r2SCAN+rVV10 gives a bilayer of GaSe-type Ga2SSe (S-Ga-Ga-Se from the bottom) on H-MoTe2 with its upper layer shifted 5/6 of the cell's long diagonal from AbA AbbA stacking (sites lettered from the bottom, anions in capitals, strained to a common lattice, AbA BccB is at 1/3) (remark: not checked against measurements) an energy relative to AbA BccB stacking of 49.11 meV per unit cell, an interlayer spacing between the facing atomic planes of 3.776 Å and an electrostatic potential step (vacuum above minus below) of 249.6 mV.

HISS gives a P substitutional on N in AlN (net spin 1 μB at charge +3 and 0 μB at charge +2) (remark: the same atoms are lower as another defect; such values missed their lab check) a vertical emission energy if radiative (electron capture at charge +3) of 4.97 eV and a vertical photoionization energy (hole release from charge +3) of 1.65 eV.

HSE06 hybrid DFT gives a Si atom (bonded to 3 Si at 2.35 to 2.41 Å and 1 Ge at 2.58 Å; 3.6 Å from the defect's centre; 7.7 Å into the Si0.75Ge0.25 from the interface) at a Ge vacancy (charge 0; 7.7 Å into the Si0.75Ge0.25 from the interface) in a stack of SiO₂-capped Si₀.₇₅Ge₀.₂₅(001) pseudomorphically strained to silicon (remark: one small model of the interface; the alloy is an ordered stand-in) an intrinsic-atomic-orbital (IAO) charge of Si (ground state) of 0.02 e.

RPBE on r2SCAN geometries gives Sc impurity in Al₃Nb (No. 139) (rich limits set by the pure elements or spontaneous vacancies, ignoring other compounds) (remark: the same calculation in r2SCAN missed its lab check) an equilibrium activation energy of diffusion by Al vacancies, from its most stable site (Nb-rich) of 2.63 eV and an equilibrium activation energy of diffusion by Al vacancies, from its most stable site (Al-rich) of 4.93 eV.